reaction Ru(cymene)(chd)* → Ru(cyclo[CH2CHCHCHCHCH])(cymene)* + H* on Ru(0001) precovered with 5.7 NH per nm², 1.59 nm² cell, chd: 1,3-cyclohexadiene, cymene: p-cymene by r2SCAN+rVV10//rev-vdW-DF2 (remark: the same calculation in rev-vdW-DF2 missed its lab check on clean surfaces' barriers; any barrier to entering the layer is left out) => energy of the transition state relative to the gas-phase reactant -0.54 eV
decomposition of surface-bound H2O to surface-bound OH and H on Mo(110) with 10.7 coadsorbed F atoms per nm², periodic surface cell of 1.12 square nanometres by r2SCAN+rVV10//rev-vdW-DF2 (remark: the same calculation in rev-vdW-DF2 missed its lab check on clean surfaces' barriers; the layer has a lower arrangement that the search missed; the barrier may be too high, as the path starts above the reactants' lowest state; any barrier to entering the layer is left out) => energy of the transition state relative to the gas-phase reactant -0.16 eV